Simulation summary

Within PBEsol on r²SCAN geometries, an O vacancy (2.0 Å into the monoclinic ZrO2(010) from the electrode's outer plane; nearest its centre are O at 0.9 Å, Zr at 2.1 Å and Ti at 2.2 Å) in a stack of TiN(001)/m-ZrO2(010)/TiN(001) stack with 5.5 extra O atoms per nm² (remark: atoms' shifts narrowly missed their lab check; one small model of the interface; includes a wider rearrangement of the stack; atoms move off their sites; the defect has rebonded away from its first site) is found to have an initial-state Zr 3d binding-energy shift caused by the defect (one atom 2.7 Å from the defect's centre) of 0.04 eV, an initial-state O 1s binding-energy shift caused by the defect (one atom 2.7 Å from the defect's centre) of 0.11 eV, an initial-state N 1s binding-energy shift caused by the defect (one atom 2.8 Å from the defect's centre) of 0.15 eV, an initial-state O 1s binding-energy shift caused by the defect (one atom 2.8 Å from the defect's centre) of 0.17 eV, an initial-state Zr 3d binding-energy shift caused by the defect (one atom 2.8 Å from the defect's centre) of 0.33 eV and an initial-state Ti 2p binding-energy shift caused by the defect (one atom 2.8 Å from the defect's centre) of -0.07 eV.